Simulation summary

In-Ga-Zn oxide (amorphous, 3:1:2 metal atomic ratio), O atom (bonded to 4 In at 2.08 to 2.28 Å), melt-quench model no. 5, without defects by HSE06 on r2SCAN geometries (remark: such values missed their lab check; a learned potential made the glass) -> ¹⁷O quadrupole coupling constant (C_Q) 2.91 MHz
In-Ga-Zn oxide (amorphous, 2:1:2 metal atomic ratio), In atom (neighbours O at 2.06, 2.11, 2.27 and 2.46 Å; H at 1.70 Å; nearest metal Ga at 3.28 Å; 1.7 Å from the defect) at an O vacancy holding one H (charge -1; as H on metal; the missing O was bonded to 3 In and 1 Ga; nearest metals Ga at 1.6 Å, In at 2.2 Å, In at 2.4 Å, In at 2.5 Å and Ga at 3.4 Å) by HSE06 on r2SCAN geometries (remark: such values missed their lab check, which had only other elements; a learned potential made the glass; it may ionize in a larger cell; metals trap two of the electrons, and in HSE06 such forms are almost never as stable as charge +1; includes a lasting rearrangement of the glass) -> ¹¹⁵In quadrupolar coupling constant C_Q -523 MHz, asymmetry ηQ of the quadrupole coupling tensor 0.50
gaseous (tert-butylimido)tris(ethylmethylamido)tantalum (Ta(NtBu)(NEtMe)3), C atom (bonded to 3 H and C; C-C 1.52 Å; one of 3 alike), isolated, in vacuum by r2SCAN on r2SCAN+rVV10 geometries -> ground-state Bader charge of C 0.02 e, atoms-in-molecules (AIM) charge on C with the core vacancy present and its charge counted -1.09 e, peak-to-peak variation of the initial-state carbon 1s shift among like atoms 0.09 eV
amorphous In-Ga mixed oxide with a molar In-to-Ga ratio of 2:1, In atom (neighbours O at 2.16, 2.20, 2.24, 2.24 and 2.27 Å; H at 1.90 Å; nearest metal In at 3.27 Å; 1.9 Å from the defect) at an O vacancy holding two H (charge +2; as one H on metal and a hydroxyl; the missing O was bonded to 4 In; nearest metals In at 2.1 Å, In at 2.2 Å, In at 2.3 Å, In at 2.6 Å and In at 3.6 Å) by r2SCAN (remark: not checked against measurements; a learned potential made the glass; without the cell's charged background, about 0.2 eV higher per unit of positive charge; with the core hole its sign may differ) -> initial-state In 1s core-level shift (CLS) from the mean In binding energy in the defect-free film 0.32 eV, initial-state ΔBE(In 1s) vs. the same atom without the defect 0.25 eV